Simulation summary

VAg2 (Cmcm, no. 63); r2SCAN meta-GGA (remark: not the ground state); electronic density of states near the Fermi level (within about 0.2 eV): 0.773 states/eV per atom; spin polarisation near the Fermi level: 28.24 %; maximum site-projected spin moment: 2.420 Bohr magnetons
Co4NiPd3Si4 (I-42m), on the lattice of Pt4NiPd3Si4; DFT (PBEsol); electronic density of states near the Fermi level (within about 0.4 eV): 0.980 states/eV per atom; spin polarisation near the Fermi level: -55.15 %; maximum site-projected spin moment: 0.708 Bohr magnetons
HgSnAsSb (R3m, no. 160); DFT (PBEsol) (remark: without LO-TO splitting); ω_max(Γ): 212 cm-1
AlSc2In (Pmmm, no. 47); DFT (PBEsol) (remark: without LO-TO splitting); ω_max(Γ): 267 cm-1
CuAl2Se3Br (Cm, no. 8); TPSS; electron effective mass: 0.20 m0
SrBeAsH (P3m1, no. 156); r2SCAN meta-GGA; a: 4.003 Å; unit-cell parameter c: 4.726 Å; density ρ: 4.369 g/cm^3; average nearest-neighbour interatomic distance: 1.916 Å
bismuth oxytelluride (Bi2O2Te) (I4/mmm, no. 139), -0.8% isotropic strain within the (110) plane; MN12-L; electronic density of states near the Fermi level (within about 0.2 eV): 0.035 states/eV per atom
Y3PdAg2 (P4/mmm, no. 123); HSE06 hybrid DFT; B0: 73 GPa
Ti3NbC2N2 (Pmm2, no. 25); rVV10; total magnetic moment per atom: 0.08 μB per atom
Mg5ZnO6 (P-6m2, no. 187), +2% isotropic strain within the (11-20) plane; HSE06+BSE; electron–hole binding energy of the lowest direct excitonic state: 0.776 eV; optical gap (lowest bright exciton): 3.624 eV; n at 589 nm including e–h interaction: 1.787
Sr2PdIn3 (Cm, no. 8); PET-OMat-S (machine-learned potential); lowest zone-center optical phonon frequency (negative if imaginary): 57.96 cm-1
RuCu3 (P-6m2); DFT (PBEsol); lowest zone-center optical phonon frequency (negative if imaginary): 84.31 cm-1; phonon-limited in-plane resistivity ρab at 300 K: 15.20 μΩ·cm; c-axis ρe-ph at 300 K: 21.05 μΩ·cm; λep: 0.836; electron mean free path (EMFP) at 300 K: 5.575 nm
MgIn2SiN4 (I-42m, no. 121); r2SCAN+D3(BJ)-ATM (remark: without LO-TO splitting); ω_max(Γ): 782 cm-1
InAlB2P4 (Pmm2, no. 25); GW (G₀W₀@r2SCAN); computed band gap: 1.14 eV
Cd2I3Cl3 (C2), +3% biaxial strain in the (001) plane, other dimensions held; DFT (PBEsol); lowest zone-center optical phonon frequency (negative if imaginary): 18.32 cm-1; orientationally averaged electronic relative permittivity εr,∞: 3.148; orientationally averaged refractive index in the long-wavelength limit: 1.774
MgZrNi4 (F-43m, no. 216); LAK; atomic volume: 13.7 A^3/atom